Calculations on the reaction Al(iPr-amd)I2* → Al(iPr-amd)I* + I* on Al/Cu-terminated η2-CuAl(001) (axes b < c < a) (iPr-amd: N,N'-diisopropylacetamidinate) with harmonic transition-state theory on rev-vdW-DF2 (remark: this method missed its lab check on barriers; no saddle, as the path falls straight to the products) yield a log10 of the forward rate constant in s⁻¹ (200 °C) of 12.5, a log10 of the forward rate constant in s⁻¹ (300 °C) of 12.5, a log10 of the forward rate constant in s⁻¹ (400 °C) of 12.5, a log10 of the backward rate constant in s⁻¹ (300 °C, per site at unit coverages) of 9.2 and a log10 of the reaction probability per collision from the gas (300 °C) of 0.0.
With harmonic transition-state theory on optB88-vdW//rev-vdW-DF2, we obtain for the decomposition of SiH3CH3* into SiH2CH3* and H* over Si-terminated C54 TiSi2(111) with C6H6 preadsorbed at 1.7 × 10¹⁴ cm⁻² (1.82 nm² surface supercell) (remark: the same calculation in rev-vdW-DF2 missed its lab check on clean surfaces' barriers; an adsorbed state may be short-lived) a log10 of the forward rate constant in s⁻¹ (200 °C) of 11.8, a log10 of the forward rate constant in s⁻¹ (300 °C) of 11.9 and a log10 of the forward rate constant in s⁻¹ (400 °C) of 12.0.
With harmonic transition-state theory on r2SCAN+rVV10//rev-vdW-DF2, we obtain for the step MoCl4* + Si* → MoCl3* + SiCl* on Mo5Si3(110) with Si termination (remark: the same calculation in rev-vdW-DF2 missed its lab check on barriers; a bond is so stretched that an adsorbate may be little more than its pieces; the barrier may be far too high, as the path may not begin at the reactant's lowest pose; the path may not begin at the reactant's pose) a log10 of the forward rate constant in s⁻¹ (200 °C, per site at unit coverages) of 3.4, a log10 of the forward rate constant in s⁻¹ (300 °C, per site at unit coverages) of 5.1 and a log10 of the forward rate constant in s⁻¹ (400 °C, per site at unit coverages) of 6.4.
Calculations on the reaction Rh(acac)(cod)* → Rh(cod)* + acac* on Rh(211) precovered with 11.2 B per nm² (1.78 nm² cell, acac: acetylacetonate, cod: 1,5-cyclooctadiene) with harmonic transition-state theory on rev-vdW-DF2 (remark: this method missed its lab check on clean surfaces' barriers; the surface itself rearranges; may be too fast, as any rise to the separated fragments isn't counted) yield a log10 of the forward rate constant in s⁻¹ (200 °C) of 9.6, a log10 of the forward rate constant in s⁻¹ (300 °C) of 10.2 and a log10 of the forward rate constant in s⁻¹ (400 °C) of 10.7.
Calculations on the reaction Zr(cyclo[C(CH3)CHCCHCH])(CH3O)(MeCp)(CH3)* → Zr(CH3O)(MeCp)(CH3)* + cyclo[C(CH3)CHCCHCH]* on Al-terminated D023-ZrAl3(110) with harmonic transition-state theory on rev-vdW-DF2 (remark: this method missed its lab check on barriers) yield a log10 of the forward rate constant in s⁻¹ (200 °C) of 9.9, a log10 of the forward rate constant in s⁻¹ (300 °C) of 10.7, a log10 of the forward rate constant in s⁻¹ (400 °C) of 11.2 and a log10 of the backward rate constant in s⁻¹ (300 °C, per site at unit coverages) of 8.9.
Calculations on the surface reaction MoO2Br2(ads) + H(ads) → MoO2Br(ads) + HBr(ads) on Mo(321) bearing 10.8 preadsorbed H per nm² (1.11 nm² surface supercell) with harmonic transition-state theory on optB88-vdW//rev-vdW-DF2 (remark: the same calculation in rev-vdW-DF2 missed its lab check on clean surfaces' barriers; it may split as it lands; a ligand has nearly left the adsorbed molecule; the layer rearranges into a higher form than its reference, and a lower one may exist; close to its periodic image, so may depend on the cell's size; the path's real top is probably higher; only an estimate, as no saddle converged; may be too fast, as any rise to the separated fragments isn't counted) yield a log10 of the forward rate constant in s⁻¹ (200 °C, per site at unit coverages) of -6.9, a log10 of the forward rate constant in s⁻¹ (300 °C, per site at unit coverages) of -3.1 and a log10 of the forward rate constant in s⁻¹ (400 °C, per site at unit coverages) of -0.4.
With harmonic transition-state theory on optB88-vdW//rev-vdW-DF2, we obtain for the reaction N2O* → NO* + N* on Ru(0001) precovered with 2.9 PF3 per nm² (1.02 nm² cell) (remark: the same calculation in rev-vdW-DF2 missed its lab check on clean surfaces' barriers) a log10 of the forward rate constant in s⁻¹ (200 °C) of 12.1, a log10 of the forward rate constant in s⁻¹ (300 °C) of 12.2, a log10 of the forward rate constant in s⁻¹ (400 °C) of 12.3, a log10 of the backward rate constant in s⁻¹ (300 °C, per site at unit coverages) of -6.5 and a log10 of the reaction probability per collision from the gas (300 °C, if the layer doesn't block it) of 0.0.
With harmonic transition-state theory on r2SCAN+rVV10//rev-vdW-DF2, we obtain for the reaction NH3* + Cl* → NH2* + HCl* on Sc/Si-terminated ScSi(010) (axes c < a < b) (remark: the same calculation in rev-vdW-DF2 missed its lab check on barriers; freeing the products takes more than this barrier; the path's real top is probably higher; only an estimate, as no saddle converged; a reactant or product has no intact minimum) a log10 of the forward rate constant in s⁻¹ (200 °C, per site at unit coverages) of -6.5, a log10 of the forward rate constant in s⁻¹ (300 °C, per site at unit coverages) of -3.1 and a log10 of the forward rate constant in s⁻¹ (400 °C, per site at unit coverages) of -0.8.